First-principles data

a bilayer of WSiGeN4 (N-Ge-N-W-N-Si-N from the bottom) on MoSi2N4 with its upper layer shifted 1/6 of the cell's long diagonal from AbBcBbA AcCbCcA stacking (sites lettered from the bottom, anions in capitals, strained to a common lattice, AbBcBbA BaAcAaB is at 1/3) was studied in r2SCAN+rVV10 (remark: not checked against measurements), where its energy relative to AbBcBbA BaAcAaB stacking equals 55.05 meV per unit cell, its vertical separation between the closest atomic planes of neighboring layers equals 3.153 Å and its potential step ΔV (upper minus lower vacuum) equals 561.3 mV.